Computed values

CaY<sub>3</sub> [P-6m2], (11-20)-oriented surface, film thickness 3.6 Å | PET-OMat-S (machine-learned potential) (remark: doubtful: the cells may differ in a second way, such as a distortion that only some of them made, so their differences needn't come from the stated change) | E<sub>surf</sub>: 0.9 J/m²